Calculated properties

Formula; Case; Theory; Remark; Monolayer thickness (top atom of the uncoated surface to top atom of the molecules, excluding H) [Å]
adsorbate-free Rh(111) surface; ordered monolayer of the amine C10H6F17N (R-NH2 → RNH2*, R = 1H,1H,2H,2H-perfluorodecyl), 2.3 molecules per nm², 1 per cell; rev-vdW-DF2; this kind of calculation missed its lab check; 10.1
clean MgO(100) surface; ordered monolayer of the carboxylic acid C13H26O2 (R-COOH → RCOO* + H*, R = dodecyl, H* on a surface anion), 4.55 molecules per nm², 2 per cell; rev-vdW-DF2; this kind of calculation missed its lab check; 15.0